Computed values

With r²SCAN, we obtain for Sc6Ge (P-31m) an atomic volume of 25 A^3/atom. Calculations on Al2Sn3N4 (R3m) with r2SCAN+rVV10 yield an atomic volume of 14 A^3/atom. Calculations on RuAl2Sn4 (C2) with r²SCAN yield an atomic volume of 26 A^3/atom. With r²SCAN, we obtain for TaMoC (P4/nmm) an atomic volume of 13 A^3/atom.